Mg3Hg4Cd8InS16 (space group P-4m2) by HSEsol -> net magnetic moment μ 0.0 μ_B/atom
CsTa5W10SnSb2 (space group C2/m) by r2SCAN+rVV10 -> net magnetic moment μ 0.0 μ_B/atom
Cu3POSe3 (space group Cm) by r2SCAN -> net magnetic moment μ 0.0 μ_B/atom
Na3As (sodium arsenide) (space group Cmcm) by r2SCAN+rVV10 -> net magnetic moment μ 0.0 μ_B/atom
PtCu8 (space group I4/mmm) by r2SCAN -> net magnetic moment μ 0.0 μ_B/atom
Sc2ZrTaOs4 (space group P4/mmm) by r2SCAN -> net magnetic moment μ 0.0 μ_B/atom
Rb2Pd3Se4 (space group Fmmm) by r2SCAN -> net magnetic moment μ 0.0 μ_B/atom
K2NaNbF6 (space group I4/m) by r2SCAN (remark: the magnetic order is undecided) -> net magnetic moment μ 0.2 μ_B/atom